compound, space group, case, method, electron affinity [eV]
Cu2MgGeSe4, "I-42m, No. 121", "(101)-oriented surface, top layer Se, then Ge, from the bulk band edges", HSE06, 4.71